formula & system & method & remark & result \\
\hline
Zn$_2$SnO$_4$ (P$_{4122}$), with 6.25% of Zn replaced by Zr (1.5 × 10^21 cm^-3) & ordered array of neutral impurities, 6 nearest-neighbor O, pure host's r2SCAN lattice, local symmetry 2, spin-orbit coupling neglected & HSE06 on r2SCAN geometries & not checked against measurements & calculated E$_C$ − E$_V$ of the undoped host 3.226 eV \\
F-43m GaP with [C_P] = 1.5×10²¹ cm⁻³ (6.25% of P sites) & neutral dopants on a regular lattice, r2SCAN cell of the dopant-free crystal, SOC off & TASK on r2SCAN geometries & not checked against measurements & calculated E$_C$ − E$_V$ of the undoped host 2.369 eV \\
B-doped Si$_3$Ge (P-4m2, 1.04% of Si sites substituted, 3.8×10²⁰ cm⁻³) & ordered alloy, q = 0 dopants in a periodic supercell, 4 Si first neighbours, undoped-host r2SCAN lattice parameters, -42m site symmetry, scalar-relativistic & HSE06 on r2SCAN geometries & not checked against measurements & calculated E$_C$ − E$_V$ of the undoped host 0.905 eV \\
α-Ga2O3 (R-3c) with Ta on 6.25% of the Ga sites (2.6×10²¹ cm⁻³) & periodic array of neutral dopants, at the undoped r2SCAN lattice, no spin-orbit coupling & HSE06 on r2SCAN geometries & not checked against measurements & calculated E$_C$ − E$_V$ of the undoped host 4.616 eV \\
ZnTe (F-43m) with I on 6.25% of the Te sites (1.1×10²¹ cm⁻³) & periodic array of neutral dopants, at the undoped r2SCAN+rVV10 lattice, no spin-orbit coupling & r2SCAN & not checked against measurements & calculated E$_C$ − E$_V$ of the undoped host 1.860 eV \\
ZnO (space group P63mc) doped with 2.6×10²¹ cm⁻³ Mn (6.25% of the Zn sublattice) & neutral dopants on a regular lattice, r2SCAN cell of the dopant-free crystal, SOC off & HSE06 on r2SCAN geometries & not checked against measurements & calculated E$_C$ − E$_V$ of the undoped host 2.514 eV; calculated HOMO–LUMO gap of the doped supercell over the sampled k-points 1.607 eV \\
MgZnO$_2$ in space group Pmc2₁ doped to 1.3×10²¹ cm⁻³ with Ce on the Mg sublattice (6.25% of sites) & ordered alloy, periodically repeated neutral dopants, lattice constants fixed at the undoped r2SCAN values, no SOC & r2SCAN & not checked against measurements & calculated E$_C$ − E$_V$ of the undoped host 2.658 eV \\
Zn$_2$SnO$_4$ (P$_{4122}$), with 3.12% of O replaced by Cl (1.5 × 10^21 cm^-3) & ordered neutral dopants, site coordinated by 3 Zn + 1 Sn, undoped-host r2SCAN lattice, point symmetry 1, no SOC & r2SCAN & not checked against measurements & calculated E$_C$ − E$_V$ of the undoped host 2.006 eV \\
GaAs (F-43m) with Ti replacing 3.12% of the Ga atoms (6.9×10²⁰ cm⁻³) & periodic doping, neutral charge state, lattice vectors held at pristine r2SCAN values, -42m symmetry at the dopant, SOC off & TASK on r2SCAN geometries & not checked against measurements & calculated E$_C$ − E$_V$ of the undoped host 1.550 eV \\
F-43m AlSb with [O_Sb] = 1.1×10²¹ cm⁻³ (6.25% of Sb sites) & q = 0 dopants in a periodic supercell, undoped-host r2SCAN+rVV10 lattice parameters, 3m site symmetry, scalar-relativistic & HSE06 on r2SCAN geometries & not checked against measurements & calculated E$_C$ − E$_V$ of the undoped host 1.738 eV \\
germanium-doped R3m InGaZnO$_4$ with a dopant concentration of 1.4×10²¹ cm⁻³ (11.1% of the zinc sites) & non-SOC calculation, crystal with distinct Ga and Zn layers, ordered array of charge-neutral dopants, local symmetry C$_s$, undoped lattice constants from r2SCAN & LAK on r2SCAN geometries & not checked against measurements & calculated E$_C$ − E$_V$ of the undoped host 1.981 eV \\
O-substituted 3C-SiC (F-43m) at a doping level of 1.5×10²¹ atoms/cm³ (3.12% of C lattice positions) & periodic doping, neutral charge state, lattice vectors held at pristine r2SCAN values, 3m symmetry at the dopant, SOC off & TASK on r2SCAN geometries & not checked against measurements & calculated E$_C$ − E$_V$ of the undoped host 1.990 eV \\
Zn$_2$SnO$_4$ (P$_{4122}$) with a 6.25% Ta fraction on the Sn sublattice (7.7×10²⁰ cm⁻³) & neutral dopants on a regular lattice, r2SCAN cell of the dopant-free crystal, SOC off & r2SCAN & not checked against measurements & calculated E$_C$ − E$_V$ of the undoped host 2.006 eV \\
GaAs (F-43m) with F on 3.12% of the As sites (6.9×10²⁰ cm⁻³) & periodic impurities in the neutral charge state, lattice vectors from r2SCAN before doping, defect point group C$_{2v}$, SOC off & LAK on r2SCAN geometries & not checked against measurements & calculated E$_C$ − E$_V$ of the undoped host 1.414 eV \\
γ-InSe (R3m) doped with Ge on 2% of the In sites (3.4×10²⁰ cm⁻³) & bulk layered material, dopants in the neutral charge state, periodically repeated, on the site beside 3 Se and 1 In above the midplane of its layer (along z), pristine-host r2SCAN+rVV10 cell, 3m point symmetry, without SOC & r2SCAN on r2SCAN+rVV10 geometries & not checked against measurements & calculated E$_C$ − E$_V$ of the undoped host 0.821 eV \\
Zn$_2$SnO$_4$ (P$_{4122}$), with 12.5% of Zn replaced by W (3.1 × 10^21 cm^-3) & ordered array of neutral impurities, 6 nearest-neighbor O, pure host's r2SCAN lattice, local symmetry 2, spin-orbit coupling neglected & HSE06 on r2SCAN geometries & not checked against measurements & calculated E$_C$ − E$_V$ of the undoped host 3.228 eV \\